DFT results

When the reaction [C7H5O2]* + Ru(tmm)(CO)3 → [C7H5O2]Ru(tmm)(CO)2* + CO (Ru(tmm)(CO)3 = tricarbonyl(trimethylenemethane)ruthenium) at a full inhibitor layer of benzoic acid (bound by PhCOOH + OH* → C7H5O2* + H2O; 3.4 per nm²), less one molecule per cell, on a-SiO$_{2}$ (4.1 OH/nm²) (supercell area 1.45 nm², p$_{gas}$ = 10 Pa) is calculated with transition-state theory on rev-vdW-DF2//r2SCAN+rVV10 (remark: not checked against measurements; one patch of a glass that a learned potential made; the slab has a lower form; with estimated vibrations), the Arrhenius activation energy of desorption of the gaseous product (250 °C) is 0.09 eV and the log10 of the rate constant of desorption of the gaseous product in s⁻¹ (250 °C) is 12.1. We ran transition-state theory on optB88-vdW//r2SCAN+rVV10 on the reaction C2H3O2* + H2 → AcOH + H* at a full inhibitor layer of acetic acid (bound by AcOH → C2H3O2* + ½ H2; 5.6 per nm²) on clean TiN(100) surface (supercell area 1.78 nm², p$_{gas}$ = 10 Pa) (remark: r2SCAN+rVV10 missed its lab check on layers' densities and losses) and found that its Arrhenius activation energy of desorption of the gaseous product (250 °C) is 1.83 eV and its log10 of the rate constant of desorption of the gaseous product in s⁻¹ (250 °C) is 0.3. When the reaction [C7H8N]* + HfCl4 → Cl* + [C7H8N]HfCl3 at a full inhibitor layer of p-toluidine (bound by toluidine + OH* → C7H8N* + H2O; 4.2 per nm²) on amorphous HfO2 with 6.7 OH per nm² (1.19 nm² cell, gas at 10 Pa) is calculated with transition-state theory on r2SCAN+rVV10 (remark: not checked against measurements; one patch of a glass that a learned potential made; with estimated vibrations), the Arrhenius activation energy of desorption of the gaseous product (250 °C) is 0.75 eV, the log10 of the prefactor of desorption of the gaseous product in s⁻¹ (250 °C) is 20.1 and the log10 of the rate constant of desorption of the gaseous product in s⁻¹ (250 °C) is 12.8. We ran transition-state theory on rev-vdW-DF2//r2SCAN+rVV10 on the reaction N-H* + HfCl4 → N-HfCl3* + HCl at a full inhibitor layer of pinacolborane (bound by HBpin + H* → BC6H12O2* + H2; 1.7 per nm²) on a-Si$_{3}$N$_{4}$ with 4.3 NH$_{2}$/nm² and 4.3 NH/nm² (supercell area 1.16 nm², p$_{gas}$ = 10 Pa) (remark: not checked against measurements; its edge-sharing tetrahedra may be unusually reactive; one patch of a glass that a learned potential made; the separated products may be too high; the slab has a lower form; with estimated vibrations) and found that its Arrhenius activation energy of desorption of the gaseous product (250 °C) is 0.52 eV and its log10 of the rate constant of desorption of the gaseous product in s⁻¹ (250 °C) is 10.8.